[r²SCAN] ZrSi2-type HfSi2: modulus of rigidity (G) = 102 GPa, Young's modulus of elasticity = 244 GPa